Compound, Space group, Functional, Remark, Energy of mixing from Zn2As2O7 and Cd2As2O7 in the P-1 structure [meV/atom]
triclinic Zn₃CdAs₄O₁₄, "P1, no. 1", DFT-HSE06, doubtful: it includes the strain energy of another functional's geometry, 4.603